Simulation summary

According to TASK on r2SCAN+rVV10 geometries, a metal-ferroelectric-metal stack of (111)-oriented Pca2_1 Hf0.5Zr0.5O2 and Ir(111) electrodes at zero bias (6 cation planes thick, ordered alloy, fcc Ir strained to fit the film, abrupt single-domain model, polarization counted from cubic fluorite, with 1/2 O removed and 1/2 F added for each outermost cation at its top interface, polarized toward the top interface) (remark: not checked against measurements) has a change in electron barrier height at the top interface relative to the stoichiometric interface of -0.25 eV.